Calculations on the gas-phase dissociative electron attachment e⁻ + AlMe2(AsH3) → AlMe2⁻ + AsH3 with ωB97M-V//ωB97X-D3(BJ) (remark: not checked against measurements) yield a thermochemical onset at 0 K of -0.70 eV.
Calculations on Ni incorporated on the Zn sublattice in wurtzite ZnO (space group P6_3mc) (defect density 1e20 cm-3, +1 charge state, 3 unpaired spins, electron-phonon scattering not included) with HSE06 (partly with r²SCAN force constants) + T-matrix and Boltzmann transport (remark: the same calculation in r2SCAN missed its lab check on dopants that give free carriers; the defect's scattering is probably a little low; leaves out scattering by the defect's spin or reorientation) yield a mean phonon-defect scattering rate at 1.5 THz (force-constant perturbation only) of 0.35 ns⁻¹, a mean phonon-defect scattering rate at 2 THz (force-constant perturbation only) of 1.1 ns⁻¹, a mean phonon-defect scattering rate at 3 THz (force-constant perturbation only) of 8.0 ns⁻¹ and a mean phonon-defect scattering rate at 4 THz (force-constant perturbation only) of 14 ns⁻¹.